First-principles data

Q: What does r2SCAN+rVV10 give for Sn-119 Mossbauer data on Sn₂TaS₂ (P6₃/mmc, hexagonal)?
A: The chemical isomer shift of tin relative to SnO₂ or CaSnO₃ is 3.05 mm/s and the tin quadrupole splitting Δ is -0.01 mm/s.

Q: What does r2SCAN+rVV10 give for Cs₂NbTe₃ (Cmcm, orthorhombic)?
A: The VB effective density of states at 300 K is 8.2e+20 cm^-3, the VB1–VB2 splitting in the spin channel of the VBM is 0.00 eV and the absolute energy difference between the majority- and minority-spin VBMs is 0.50 eV.

Q: What does r²SCAN give for Cs₄RbU₃O₁₂ (Im3̄m, cubic)?
A: The net spin magnetic moment including spin–orbit interaction is 0.00 μB per formula unit.

Q: What does r²SCAN give for MgZr₄SnC₂ (P6̄m2, hexagonal)?
A: The average volume per atom is 18.6 Å3/atom.